Calculated properties

1. Zr<sub>2</sub>PdGe<sub>2</sub>(1 0 0) surface (P4/mbm, no. 127), 6.6-Å-thick slab: DFT (PBEsol) (remark: doubtful: the average over energy may be far from the value at the Fermi level itself, and can even change the other way) N(E) within ~0.2 eV of E<sub>F</sub> 0.601 states/eV per atom
2. MnFeS<sub>3</sub>(0 1 0) surface (P2<sub>1</sub>/m, no. 11), 11.3-Å-thick slab: hybrid DFT (HSE06) N(E) within ~0.2 eV of E<sub>F</sub> 0.181 states/eV per atom, spin polarization near the Fermi level 99.12 %, largest local magnetic moment (spin contribution) 3.471 Bohr magnetons
3. Ti<sub>4</sub>MoN<sub>4</sub>(0 0 1) surface (I4/m, no. 87), 8.4-Å-thick slab: r2SCAN+SOC N(E) within ~0.2 eV of E<sub>F</sub> 0.459 states/eV per atom
4. EuFeO3 (Pnma), (100) surface, 8.0 Å film: hybrid DFT (HSE06) (remark: not the ground state; doubtful: the run may have ended in a false, metastable or unconverged electronic or spin state) N(E) within ~0.2 eV of E<sub>F</sub> 0.337 states/eV per atom, spin polarization near the Fermi level 100 %
5. Mg<sub>3</sub>Ir<sub>2</sub>CuIn<sub>3</sub>(10-10) surface (P-62m, no. 189), 6.6-Å-thick slab: vdW-DF-cx N(E) within ~0.2 eV of E<sub>F</sub> 0.431 states/eV per atom
6. Mg6In8Ga (R-3), (0001) surface, 12.2 Å film: HSE12 (remark: doubtful) N(E) within ~0.2 eV of E<sub>F</sub> 0.282 states/eV per atom
7. MgCu<sub>5</sub>(10-10) surface (R32, no. 155), 7.8-Å-thick slab: DFT (PBEsol) N(E) within ~0.2 eV of E<sub>F</sub> 0.336 states/eV per atom
8. Ca2Ir2GaAl (C2/c), (001) surface, 4.2 Å film: DFT (r2SCAN) (remark: doubtful) N(E) within ~0.2 eV of E<sub>F</sub> 0.394 states/eV per atom